{"compound": "clean silicon (001) 2×1 surface with one carbon atom in the nearest like top-layer site not bonded to the site", "system": "reaction SiH2Cl2(g) → SiHCl2* + H* (dissociative adsorption) at the two atoms of one dimer (bare Si and bare Si), 2.36 nm² simulation cell", "method": "transition-state theory on r2SCAN+rVV10", "remark": "this method missed its lab check on barriers", "log10 of the rate of crossing the barrier in s⁻¹ (from the gas at 1 Torr, per free site, 400 °C)": 2.7, "log10 of the rate of crossing the barrier in s⁻¹ (from the gas at 1 Torr, per free site, 600 °C)": 2.4, "log10 of the rate of crossing the barrier in s⁻¹ (from the gas at 1 Torr, per free site, 800 °C)": 2.3, "log10 of the rate of crossing the barrier in s⁻¹ (from the gas at 1 Torr, per free site, 1000 °C)": 2.2, "log10 of the rate constant of crossing the barrier in s⁻¹ (from the adsorbed state, 400 °C)": 10.4, "log10 of the rate constant of crossing the barrier in s⁻¹ (from the adsorbed state, 600 °C)": 10.7}
{"compound": "the reaction C2H5* → CH3* + CH2* on Al/Ir-terminated IrAl(110)", "method": "harmonic transition-state theory on r2SCAN+rVV10//rev-vdW-DF2", "remark": "the same calculation in rev-vdW-DF2 missed its lab check on barriers", "log10 of the forward rate constant in s⁻¹ (200 °C)": -3.0, "log10 of the forward rate constant in s⁻¹ (300 °C)": -0.3, "log10 of the forward rate constant in s⁻¹ (400 °C)": 1.6, "log10 of the backward rate constant in s⁻¹ (300 °C, per site at unit coverages)": 1.2}
{"compound": "surface reaction CH3C(CH)CHC(CH)CH3_ads → CH3C(C)CHC(CH)CH3_ads + H_ads on single-crystal Ru(10-15)", "method": "RPBE//rev-vdW-DF2", "activation barrier from the adsorbed reactant [eV]": 0.34}
{"compound": "surface reaction Al(Me-amd)Cl(ads) → Al(Me-amd)(ads) + Cl(ads) on NiAl(110) with mixed Al/Ni termination", "system": "Me-amd: N,N'-dimethylacetamidinate", "method": "harmonic transition-state theory on r2SCAN+rVV10//rev-vdW-DF2", "remark": "the same calculation in rev-vdW-DF2 missed its lab check on barriers", "log10 of the forward rate constant in s⁻¹ (200 °C)": 8.3, "log10 of the forward rate constant in s⁻¹ (300 °C)": 9.3, "log10 of the forward rate constant in s⁻¹ (400 °C)": 10.0, "log10 of the backward rate constant in s⁻¹ (300 °C, per site at unit coverages)": 12.0}
{"compound": "aqueous conversion of [Ti(C2H4NO2)2(OH)2] (distorted octahedral, singlet, ligand bound by 2 amine N and 2 carboxyl O) to [TiO(C2H4NO2)(C2H5NO2)(OH)] (trigonal bipyramidal, singlet, ligand bound by 1 amine N and 2 carboxyl O, protonated at amine N)", "system": "balanced by liquid water; ligand, in any protonation state: glycinate", "method": "r2SCAN-D4/SMD//B3LYP-D4 with no outer waters", "remark": "not checked against measurements", "standard Gibbs energy change at 25 °C [kJ/mol]": 15.2}
{"compound": "Mo", "space_group": "Im-3m", "system": "Ti on Mo's site", "method": "DFT (r2SCAN)", "Bader charge of Ti [e]": 1.21, "magnetic moment of Ti [μB]": 0.0, "relaxation volume [Å³]": -0.3, "shortest Ti-Mo distance [Å]": 2.74}
{"compound": "gas-phase reaction InMe2(acac) → InMe(acac) + Me", "system": "acac: acetylacetonato", "method": "CCSD(T)//PBE0-D3(BJ)", "remark": "not checked against measurements", "bond dissociation enthalpy at 298 K [kJ/mol]": 276.5}
{"compound": "polar orthorhombic (Pca21) ZrO2 with Y on 6.25% of the cation sites, Ti on 3.12% of the cation sites and compensating vacancies on 1.56% of the O sites", "system": "stress-free, one quasi-random Zr29Y2TiO63 cell, uniform polarization reversal with the polar and spacer layers swapping roles", "method": "r2SCAN+rVV10", "remark": "not checked against measurements", "switching barrier [meV per formula unit]": 21.1, "energy of the reversed state relative to the start, with the dopants left in place [meV per formula unit]": 7.9, "spontaneous polarization (half the charge switched along c) [μC/cm²]": 47.4}
{"compound": "the Σ5 (310)[001] symmetric tilt grain boundary in rock-salt MgO", "method": "hybrid DFT (HSE06)", "remark": "not checked against measurements", "work of separation [J/m²]": 1.39}
{"compound": "a-In–Ga–Zn–O with cation ratio In:Ga:Zn = 3:1:2", "system": "O atom (bonded to 1 In, 1 Ga and 2 Zn; 3.38 Å from the defect) at interstitial H (charge -1; as a hydroxyl; nearest metals In at 2.4 Å, In at 2.5 Å, Ga at 2.6 Å, Zn at 2.7 Å and Zn at 2.8 Å)", "method": "HSE06 on r2SCAN geometries", "remark": "such values missed their lab check; a learned potential made the glass; metals trap two of the electrons, and in HSE06 such forms are almost never as stable as charge +1", "quadrupole coupling C_Q of ¹⁷O [MHz]": 3.17}
{"compound": "gaseous PMe2F", "method": "PBE0-D3(BJ)", "dipole moment [D]": 2.14, "HOMO energy [eV]": -6.87, "theoretical HOMO-LUMO gap [eV]": 6.69, "zero-point energy [kJ/mol]": 203.3, "standard entropy at 298 K [J/(mol K)]": 313, "harmonic wavenumber of the strongest infrared band [cm-1]": 775}
{"compound": "amorphous InGaZnO4 of low density (4.75 g/cm³)", "system": "O atom (bonded to 3 In at 2.05 to 2.12 Å), defect-free, quenched sample 8", "method": "LAK on r2SCAN geometries", "remark": "such values missed their lab check; a learned potential made the glass", "quadrupole coupling C_Q of ¹⁷O [MHz]": 3.98}
{"compound": "Ru(0001) under a methylated silica monolayer that faces it with 4 metal-bound oxygens per Si8O12 cell", "system": "as a model for low-κ dielectrics", "method": "r2SCAN+rVV10", "remark": "not checked against measurements; an idealized interface", "energy gained as the hydroxylated monolayer bonds to the metal and releases H2 (positive if favorable) [J/m²]": 0.621}
{"compound": "gas-phase dissociation Hf(NMe2)3(OEt) → Hf(NMe2)3 + OEt", "method": "r2SCAN-D4//ωB97X-D3(BJ)", "remark": "not checked against measurements; a structure keeps a stray imaginary mode", "bond dissociation energy at 0 K [eV]": 5.02}
{"compound": "gas-phase dissociation BMe3(OH2) → BMe3 + H2O", "method": "B2GP-PLYP-D3(BJ)//ωB97X-D3(BJ)", "remark": "not checked against measurements", "bond dissociation energy at 0 K [eV]": 0.01}
{"compound": "gaseous GeCl3(NC4H8)", "system": "NC4H8: pyrrolidino", "method": "PBE0-D3(BJ)", "dipole moment [D]": 3.11, "HOMO energy [eV]": -7.27, "theoretical HOMO-LUMO gap [eV]": 5.79, "zero-point energy [kJ/mol]": 325.8, "standard entropy at 298 K [J/(mol K)]": 447, "harmonic wavenumber of the strongest infrared band [cm-1]": 449}
{"compound": "elemental silicon", "system": "substitutional selenium dopant neighboring oxygen in an interstitial position, charge +2, atom: Si with 1 O at 1.60 Å, 2 Si at 2.32 Å and 1 Se at 2.48 Å, 1.6 Å from the defect", "method": "r2SCAN ΔSCF", "remark": "such values missed their lab check; one k-point can split like atoms by about 0.3 eV; the frozen core may make Si's shifts 10 to 20% too large; less sure, as charge may have moved towards the hole", "core-level Si 2p binding-energy shift (relative to the perfect crystal) [eV]": 2.10, "final-state (screening) part of the Si 2p shift (relative to the perfect crystal) [eV]": 0.29}
{"compound": "α-cristobalite SiO2(101) with 4.9 NH2 per nm²", "system": "reaction N-H* + Zr(NMe2)4 → N-Zr(NMe2)3* + HNMe2 (first ligand exchange), 1.63 nm² cell", "method": "ωB97M-V//r2SCAN+rVV10", "remark": "not checked against measurements; the surface is metastable, as it has a lower form", "adsorption energy before reaction (negative if bound) [eV]": -1.02, "reaction energy (from the separated reactants to the separated products) [eV]": -0.45, "reaction energy (from the separated reactants to the separated products, at the best site found) [eV]": -0.86, "reaction energy (from the separated reactants to the adsorbed products, before desorption) [eV]": -1.54, "desorption energy of the gaseous product [eV]": 1.10}
{"compound": "perovskite-phase SrHfO3", "system": "(111) layer biaxially strained by +2%, P21/c space group, pseudocubic axes a, b, c sorted from shortest to longest", "method": "PBEsol on r2SCAN+rVV10 geometries", "remark": "not checked against measurements", "mean Born effective charge of O along a [e]": -2.75, "mean Born effective charge of O along b [e]": -2.75, "mean Born effective charge of O along c [e]": -2.74}
{"compound": "cluster of 6 W atoms on Ag(111)", "system": "unreacted with the surface", "method": "RPBE", "remark": "the same calculation in r2SCAN+rVV10 missed its lab check; rests on an intact structure that is metastable against reacting with the surface", "energy of the heaped or upright form less the flat-lying form [eV]": -1.41}
{"compound": "single Mo adatom on the Co(0001) surface whose outermost layer is one-quarter Al", "method": "transition-state theory on RPBE", "remark": "not checked against measurements; the added element's arrangement is assumed; the prefactor is assumed, and may be tenfold off", "rate per path of exchange with a surface atom (25 °C) [s⁻¹]": 5.2e-12, "rate per path of exchange with a surface atom (100 °C) [s⁻¹]": 3.2e-07, "rate per path of exchange with a surface atom (250 °C) [s⁻¹]": 0.090, "rate per path of exchange with a surface atom (400 °C) [s⁻¹]": 94}
{"compound": "bare GaAs(110) surface", "system": "C atom (in C2H5; bonded to 3 H and C) of reacted ZnEt2 (split into C2H5Zn (on As) and C2H5 (on Ga)), at a coverage of 0.74/nm²", "method": "r2SCAN on r2SCAN+rVV10 geometries", "remark": "other products may be lower", "Bader charge of C (ground state) [e]": 0.05, "Bader charge of C (with the core hole, counting its charge) [e]": -1.10, "adsorbate's gain of Bader electrons with the core hole (which overstates the charge transfer)": 0.23}
{"compound": "an O vacancy near the interface of Hf0.5Zr0.5O2/SiO2 on Si(001)", "system": "1.7 Å into the amorphous SiO2 from interface 3, the second interface of SiO2 with Hf0.5Zr0.5O2, at a site bonded to 2 Si", "method": "DFT (r2SCAN)", "remark": "one site in one model; one charge is only metastable; the same calculation in HSE06 missed its lab check", "transition level above valence band of Si (+1/0) [eV]": -1.21}
{"compound": "gaseous InMe(NMe3)⁺", "system": "doublet, cation of: methyl(trimethylamine)indium", "method": "ωB97X-D3(BJ)", "In-C distance (center to ligand) [Å]": 2.189, "In-N distance [Å]": 2.339, "C-In-N angle [degrees]": 106}
{"compound": "copper dialuminide", "space_group": "I4/mcm, No. 140", "system": "substitutional nickel on the copper site", "method": "DFT (PBEsol)", "remark": "not checked against measurements", "formation energy relative to that of Ni's most stable site (extreme Cu-rich limit, where a native defect costs no energy) [eV]": 0.00, "formation energy relative to that of Ni's most stable site (extreme Al-rich limit, where a native defect costs no energy) [eV]": 0.00, "formation energy relative to that of Ni's most stable site (chemical potentials midway between their two extremes) [eV]": 0.00}
{"compound": "wurtzite AlN", "space_group": "P63mc", "system": "C on Al's site, charge +2, spin 1/2, about Cs symmetry, nucleus: Al with 4 N at 1.86 to 1.88 Å, 1.88 Å from the atom with the most spin, mean of 2 alike", "method": "hybrid DFT (HSE06)", "quadrupole coupling eQVzz/h of ²⁷Al [MHz]": -3.68, "field-gradient asymmetry η": 0.65, "net spin on the atom (in its Voronoi cell) [electrons]": 0.001, "net s spin on the atom (in its PAW sphere) [electrons]": -0.003, "net p spin on the atom (in its PAW sphere) [electrons]": -0.005, "net d spin on the atom (in its PAW sphere) [electrons]": 0.005}
{"compound": "model 2 of the a-SiO2/a-InGaZnO4 interface with a nearby oxygen vacancy", "system": "5.4 Å into the amorphous SiO2 from interface 1, total charge 0, reaction: Si-Si + a free H atom → Si• + H-Si, or a bridge of H", "method": "DFT (r2SCAN)", "remark": "one path at one site in one model; the start was held apart, and is no minimum; not checked against measurements", "reaction energy (final less initial state) [eV]": -1.10}
{"compound": "vacuum-separated Hf0.5Zr0.5O2 (111) slab containing 6 cation layers and constructed from the monoclinic structure (space group P21/c)", "system": "layered order with Hf and Zr each on every other plane, no surface passivation", "method": "one-shot HSE06 on r2SCAN+rVV10 orbitals and geometries", "remark": "not checked against measurements; the k-mesh can miss a band edge", "electron affinity (from the bulk band edge, mean of both faces) [eV]": 2.58}
{"compound": "SiH2Cl2/anatase TiO2(101) adsorption system with a bare substrate", "system": "coverage 0.86 per nm², reacted: split into SiH2Cl (on O and Ti) and Cl (on Ti), 1 Si-Cl bond opened", "method": "HSE06-D3//r2SCAN+rVV10", "remark": "not checked against measurements; other products may be lower", "reactive adsorption energy from the gas (negative if exothermic) [eV]": -1.72}
{"compound": "zinc monoselenide", "system": "aluminum in an interstitial position", "method": "DD-RSH-CAM", "remark": "this charge state isn't settled", "distance from the Al atom to its nearest neighbour, Se (charge +3) [Å]": 2.37}
{"compound": "the gas-phase dissociative ionization e⁻ + SiMe2(iBu) → SiMe(iBu) + CH3⁺ + 2 e⁻", "method": "B2GP-PLYP-D3(BJ)//ωB97X-D3(BJ)", "remark": "not checked against measurements", "thermochemical threshold energy at 0 K [eV]": 12.45}
{"compound": "a free-standing (100) film of 6 cation layers cut from monoclinic (P21/c) HfO2", "system": "with 1 HCl taken up on each face per 27 Å² cell", "method": "r2SCAN+rVV10", "remark": "the same calculation in HSE06 missed its lab check; sensitive to the arrangement of H; the k-mesh can miss a band edge", "ionisation energy (from the bulk band edge, mean of both faces) [eV]": 8.71}